First-principles data

BiSbTe3, 2D sheet, with +0.8% equibiaxial strain applied in the sheet plane by r²SCAN+D3(BJ) (remark: doubtful) => ionization energy 5.33 eV
(11-20) Ba2HF3 surface (space group R3m, no. 160), t_film = 8.7 Å by PBE+D3(BJ) => ionization energy 3.76 eV
Li2TaNbO6 (space group Fm-3m, no. 225) by GGA-PBE => electron effective mass 0.41 m₀
CuInS2 (space group P63/mmc, no. 194) by GGA-PBE => lattice parameter a 3.938 Å, lattice parameter c 14.05 Å, ρ 4.267 g/cm³, mean NN distance 2.265 Å, minimum interatomic distance 2.134 Å; vs experimental value: CuInS2 (roquesite, I-42d): density = 4.8 g/cm³ (calculated from X-ray cell)